Simulation summary

compound  system  method  remark  result
Li-Sc co-doped wurtzite ZnO with 25% Li and 25% Sc on the cation sites  relaxed lattice parameters and positions (zero stress), one Zn₂₄Li₁₂Sc₁₂O₄₈ SQS, no configurational averaging  HSE06  this method missed its lab check  calculated VBM–CBM gap (counting any defect levels) 3.17 eV
Ti-substituted Pca2₁ ZrO₂, 6.25% of cation sites  -1% biaxially strained (001) film, disorder represented by a single Zr₃₀Ti₂O₆₄ SQS, concerted polarization flip via Pbcm as the oxygens pass between cations from one side of their plane to the other  HSE06 on r²SCAN+rVV10 geometries  -  calculated VBM–CBM gap (at the transition state) 4.81 eV
magnesium-doped Hf₀.₅Zr₀.₅O₂, monoclinic P21/c polymorph, 3.12% cation-site substitution, 1.56% of O sites vacant as compensation  relaxed lattice parameters and positions (zero stress), one Zr₁₆Hf₁₅MgO₆₃ SQS, no configurational averaging  PBEsol  not checked against measurements  calculated VBM–CBM gap (counting any defect levels) 3.73 eV
cell of 16 MgO formula units in the NaCl structure with 1 Be substituting for Mg  pseudomorphic (111) layer, biaxial strain ε∥ = -2%, sp. gr. Cm  HSE06 on r²SCAN+rVV10 geometries  not checked against measurements  calculated VBM–CBM gap 6.75 eV
antipolar orthorhombic (Pbca) HfO₂ co-doped with 12.5 cat.% In and 12.5 cat.% Nb  relaxed lattice parameters and positions (zero stress), one Hf₂₄In₄Nb₄O₆₄ SQS, no configurational averaging  HSE06 on r²SCAN+rVV10 geometries  not checked against measurements  calculated VBM–CBM gap (counting any defect levels) 4.50 eV
rocksalt SrO/BaO (001) superlattice  2 cation layers alternating with 1, no applied stress, I4/mmm space group  PBEsol  not checked against measurements  calculated VBM–CBM gap 2.10 eV
antipolar orthorhombic (Pbca) Hf₀.₅Zr₀.₅O₂ doped with 6.25 cat.% Ti  in-plane cell vectors of the polar phase's (001) plane scaled by -2% biaxial strain, own orientation of lowest energy, one special quasi-random Hf₁₅Zr₁₅Ti₂O₆₄ cell  LDA  not checked against measurements  calculated VBM–CBM gap (counting any defect levels) 3.04 eV
monoclinic (P21/c) ZrO2 with Sn on 3.12% of the cation sites and uncompensated vacancies on 1.56% of the O sites  stress-free, one quasi-random Zr31SnO63 cell  HSE06 on r²SCAN+rVV10 geometries  not checked against measurements  calculated VBM–CBM gap (counting any defect levels) 3.42 eV
tetragonal (P42/nmc) HfO₂ doped with 9.38 at.% Si (cation basis)  relaxed lattice parameters and positions (zero stress), one Hf₂₉Si₃O₆₄ SQS, no configurational averaging  HSE06 on r²SCAN+rVV10 geometries  not checked against measurements; the tetragonal cell is distorted, and is tetragonal only on average  calculated VBM–CBM gap (counting any defect levels) 6.17 eV
the 180° domain wall on (31-40) in wurtzite BN  an IDB* with a kink every 3½ cells, whose step moves those kinks, at -4% biaxial strain across the polar axis  r²SCAN+rVV10  not checked against measurements; small changes of the gap are unreliable  calculated VBM–CBM gap (of a single domain, on the supercell's k-mesh) 5.37 eV; calculated VBM–CBM gap (with the walls, on the supercell's k-mesh) 5.35 eV; VBM energy measured from the VBM of a single domain -0.02 eV; CBO relative to a single domain -0.05 eV
polar orthorhombic (Pca21) Hf0.5Zr0.5O2 with Ti on 3.12% of the cation sites  stress-free, one quasi-random Zr16Hf15TiO64 cell, uniform polarization reversal with the polar and spacer layers swapping roles  HSE06 on r²SCAN+rVV10 geometries  another path to the same state is lower  calculated VBM–CBM gap (at the transition state) 5.17 eV
P42/nmc-phase Hf₀.₅Zr₀.₅O₂ whose cation sites are 6.25% Ca and whose O sites are 3.12% vacant, the vacancies compensating the dopant  in-plane cell vectors of the polar phase's (001) plane scaled by 0% biaxial strain, own orientation of lowest energy, one special quasi-random Hf₁₅Zr₁₅Ca₂O₆₂ cell  PBEsol  not checked against measurements; the tetragonal cell is distorted, and is tetragonal only on average  calculated VBM–CBM gap (counting any defect levels) 3.96 eV